Simulation summary

| compound | method | remark | result |
|---|---|---|---|
| single Pt adatom on suspended single-layer 1H-MoS<sub>2</sub> containing one S vacancy in its upper face, at 4% biaxial tension | RPBE on r2SCAN+rVV10 geometries | not checked against measurements | permeation barrier through the sheet from the upper side, relative to the adsorption site where the atom lands 3.69 eV; E<sub>a</sub> for penetration of the sheet from below, from the landing site 1.13 eV |
| single Cs atom on freestanding monolayer 1H-MoS<sub>2</sub> with a top-and-bottom S pair both substituted by O | RPBE on r2SCAN+rVV10 geometries | not checked against measurements | E<sub>b</sub> for penetration through the sheet, from the landing site 12.93 eV |
| lone Zr atom on a free-standing 1H-MoS<sub>2</sub> sheet, one layer thick, with Re substituting for one Mo | HSE06+rVV10 on r2SCAN+rVV10 geometries | not checked against measurements | E<sub>b</sub> for penetration through the sheet, from the landing site 1.47 eV |
| Cd adatom on free-standing 1L 1H-WS<sub>2</sub> with a V_W + 3V_S defect complex of adjacent sites, cut from the upper face | RPBE on r2SCAN+rVV10 geometries | not checked against measurements; leaving the opening costs more | permeation barrier through the sheet from the upper side, relative to the adsorption site where the atom lands 0.59 eV; E<sub>a</sub> for penetration of the sheet from below, from the landing site 0.59 eV |
| Pb adatom on a free-standing 1T-PtSe<sub>2</sub> monolayer containing a single top-layer Se vacancy | r2SCAN+rVV10 | not checked against measurements; may not be converged; assumes that the spin changes freely | permeation barrier through the sheet from the upper side, relative to the adsorption site where the atom lands 2.94 eV; E<sub>a</sub> for penetration of the sheet from below, from the landing site 1.92 eV |
| one Cd atom on free-standing monolayer InSe with one Se vacancy in the upper face | RPBE on r2SCAN+rVV10 geometries | not checked against measurements | permeation barrier through the sheet from the upper side, relative to the adsorption site where the atom lands 1.50 eV; E<sub>a</sub> for penetration of the sheet from below, from the landing site 1.42 eV |
| Zr adatom on free-standing 1L 1H-MoSe<sub>2</sub> with a V_Mo + 3V_Se defect complex of adjacent sites, cut from the upper face | HSE06+rVV10 on r2SCAN+rVV10 geometries | not checked against measurements; leaving the opening costs more | permeation barrier through the sheet from the upper side, relative to the adsorption site where the atom lands 1.12 eV; E<sub>a</sub> for penetration of the sheet from below, from the landing site 1.12 eV |
| Sc single atom + V_Se(top) + V_Se(bottom), nearest pair, in free-standing 1T-HfSe<sub>2</sub> monolayer | HSE06+rVV10 on r2SCAN+rVV10 geometries | not checked against measurements; may not be converged; the empty opening is metastable | E<sub>b</sub> for penetration through the sheet, from the landing site 1.40 eV |
| one Pt atom on free-standing pristine monolayer 1H-WSe<sub>2</sub>, at 4% biaxial tension | HSE06+rVV10 on r2SCAN+rVV10 geometries | not checked against measurements; the top is a crossing of two electronic states; a trap on the path costs more to leave; assumes that the spin changes freely | E<sub>b</sub> for penetration through the sheet, from the landing site 1.03 eV |
| one Cl atom on free-standing monolayer h-BN with a four-atom hole (one N and its three neighbours) whose 6 rim atoms each carry one H | RPBE-D3(0) on r2SCAN+rVV10 geometries | r2SCAN+rVV10 missed the one such barrier measured; the atom probably desorbs more easily than it passes; partly strain, at r2SCAN+rVV10's lattice constant | ΔE‡ for passage through the sheet (from the landing site) 1.25 eV |
| Sr single atom on free-standing 1L h-BN with a four-atom vacancy cluster (one N plus three neighbours) terminated by 6 H, one per rim atom | HSE06+rVV10 on r2SCAN+rVV10 geometries | not checked against measurements | E<sub>b</sub> for penetration through the sheet, from the landing site 1.73 eV |
| Sc adatom on a free-standing 1T-HfS<sub>2</sub> monolayer containing a single top-layer S vacancy | HSE06+rVV10 on r2SCAN+rVV10 geometries | not checked against measurements; may not be converged | permeation barrier through the sheet from the upper side, relative to the adsorption site where the atom lands 2.48 eV; E<sub>a</sub> for penetration of the sheet from below, from the landing site 2.62 eV |
| one Nb atom on free-standing monolayer InSe with one Se vacancy in the upper face | rev-vdW-DF2 on r2SCAN+rVV10 geometries | not checked against measurements; a trap on the path costs more to leave; from below, a trap on the path costs more to leave; the highest hop lies on one face, not in the crossing; assumes that the spin changes freely | permeation barrier through the sheet from the upper side, relative to the adsorption site where the atom lands 1.11 eV; E<sub>a</sub> for penetration of the sheet from below, from the landing site 0.07 eV |
| one Se atom on free-standing monolayer h-BN, four-atom hole around one N (that N and its three neighbours removed) | rev-vdW-DF2 on r2SCAN+rVV10 geometries | r2SCAN+rVV10 missed the one such barrier measured; bonds of the sheet break open; the top is no saddle, but the path's highest minimum; only between two bound sites, not for getting free; leaving the opening costs more; partly strain, at r2SCAN+rVV10's lattice constant | ΔE‡ for passage through the sheet (from the landing site) 0.00 eV; crossing barrier through the membrane from the deepest minimum 0.06 eV |